{"formula": "AgBS2", "sg": "P21", "xc": "DFT (r2SCAN)", "elastic constant C46 [GPa]": -1.8}
{"formula": "iridium zinc boride (Ir2ZnB2)", "sg": "I4/mmm", "xc": "DFT (r2SCAN)", "ħω_p (intraband, unscreened) [eV]": 2.96, "minimum principal-axis bare plasma energy ħω_p,min [eV]": 1.16, "energy of the lowest-lying plasmon [eV]": 23.20, "percentage of solar radiation absorbed by an opaque slab [%]": 52, "visible light transmittance of a 10 nm film [%]": 36, "width of the hyperbolic region [eV]": 0.00}
{"formula": "Br2CeCl2", "sg": "P2/c", "xc": "r2SCAN+rVV10", "elastic constant C44 [GPa]": 4.5, "elastic constant C55 [GPa]": 3.7, "elastic constant C66 [GPa]": 4.3, "elastic constant C15 [GPa]": 1.3, "elastic constant C25 [GPa]": -0.5, "elastic constant C35 [GPa]": -0.7}
{"formula": "LaSc3Se6", "sg": "P21/m", "xc": "DFT (r2SCAN)", "principal EFG component Vzz at the La site [×10²¹ V/m²]": -2.97, "asymmetry parameter of the electric field gradient at La": 0.41, "magnitude of e²qQ/h at the La site [MHz]": 14.8, "position of the highest-frequency peak in the lanthanum NQR spectrum [MHz]": 3.12}
{"formula": "BaNiCu", "sg": "P21/m", "xc": "r2SCAN+rVV10", "remark": "metallic, and in good metals electrons carry most of the heat", "Pugh's ratio B/G": 1.96, "longitudinal elastic wave velocity (vl) [km s⁻¹]": 2.90, "shear sound velocity [km s⁻¹]": 1.60, "average elastic wave velocity vm [km s⁻¹]": 1.78, "Debye temperature [K]": 175, "κph,min [W m-1 K-1]": 0.37}
{"formula": "C8H18Cl2N2PtS2", "sg": "P-1", "xc": "r2SCAN+rVV10", "C 2p PDOS per atom integrated over occupied states": 2.9, "C 2p-band center vs. VBM (occupied states) [eV]": -5.47, "S 3p PDOS per atom integrated over occupied states": 3.9, "S 3p-band center vs. VBM (occupied states) [eV]": -3.32, "Cl 3p PDOS per atom integrated over occupied states": 5.5, "Cl 3p-band center vs. VBM (occupied states) [eV]": -2.39}
{"formula": "Y2Pd4Zn5", "sg": "Fmmm", "xc": "DFT (r2SCAN)", "worst-axis ρ0λ [×10⁻¹⁶ Ω m²]": 24.2}
{"formula": "Ag3Mn2Br8", "sg": "C2/m", "xc": "hybrid DFT (HSE06)", "largest absolute integrated magnetization in any Mn atomic sphere [μB]": 4.39, "largest absolute integrated magnetization in any Ag atomic sphere [μB]": 0.26}
{"formula": "lithium cobalt manganese oxide (LiCoMnO4)", "sg": "Imma", "xc": "r2SCAN+U", "formation energy relative to the convex hull [meV/atom]": 0.0, "ρ_calc [g/cm³]": 4.73}
{"formula": "VWCo6", "sg": "P-6m2", "xc": "DFT (r2SCAN)", "PDOS(EF) of vanadium 3d orbitals per eV per atom of V": 0.14, "PDOS(EF) of tungsten 5d orbitals per eV per atom of W": 0.10, "PDOS(EF) of cobalt 3d orbitals per eV per atom of Co": 0.27}
{"formula": "rubidium iridium fluoride (Rb3IrF6)", "sg": "C2/m", "xc": "r2SCAN shifted to the HSE06 gap with spin–orbit coupling", "refractive index n (λ → ∞)": 1.50, "high-frequency dielectric constant": 2.26, "589 nm refractive index": 1.51, "optical birefringence (λ → ∞)": 0.006, "birefringence Δn at 589 nm": 0.007, "Abbe number Vd": 77}
{"formula": "uranium cobalt germanide (U3Co4Ge7)", "sg": "I4/mmm", "xc": "DFT (r2SCAN)", "mean Bader effective charge QB of U [e]": 1.50, "mean Bader effective charge QB of Co [e]": -0.43, "mean Bader effective charge QB of Ge [e]": -0.40}